DFT results

crystal; space group; case; theory; remark; ω_max(Γ) [cm-1]
V5Os; Cmmm; -; MACE-MPA-0 (machine-learned potential); without LO-TO splitting; 306
TaNi6Sn; P4/mmm; on the lattice of TaPt6Sn; HSE06; without LO-TO splitting; 173
TiSi3C4; P3m1; -; GFN1-xTB (tight binding); without LO-TO splitting; 790
Sr2CoRuFe2Si4; C222; -; MACE-MPA-0 (machine-learned potential); without LO-TO splitting; 351
CuAuSn; I4/mmm; +1% (001) biaxial strain; r²SCAN; without LO-TO splitting; 174
In2BiAs; I-42d; -; LDA; without LO-TO splitting; 215
ScSbSe; P4/nmm; -; MACE-MPA-0 (machine-learned potential); without LO-TO splitting; 208
Mo3Co2Ni; P-6m2; in the Mo3Ru2Ni lattice; SevenNet-0 (machine-learned potential); without LO-TO splitting; 218
Ca2AlTaO6; Fm-3m; -; SevenNet-0 (machine-learned potential); without LO-TO splitting; 915
KNaYScTe4; P2/m; -; r2SCAN+D3(BJ); without LO-TO splitting; 221
Cd4SSe3; R3m; -2% (0001) biaxial strain; PBEsol; without LO-TO splitting; 279
CaPdAlSi2; I-4m2; +2.4% (100) biaxial strain; SevenNet-l3i5 (machine-learned potential); without LO-TO splitting; 383